First-principles data

compound & space group & method & result \\
\hline
Cs2CuF6 & I4/mmm, #139 & DFT (r2SCAN) & absolute value of eQV_zz/h at the copper nucleus 76.6 MHz; highest NQR transition frequency for Cu 38.3 MHz \\
MnHfTiO6 & P42nm & r²SCAN+U & absolute value of eQV_zz/h at the hafnium nucleus 1339 MHz; highest NQR transition frequency for Hf 271 MHz; Vzz at the Ti nucleus -1.99 ×10²¹ V/m²; EFG asymmetry parameter η at the Ti site 0.69; absolute value of eQV_zz/h at the titanium nucleus 11.9 MHz; highest NQR transition frequency for Ti 2.42 MHz \\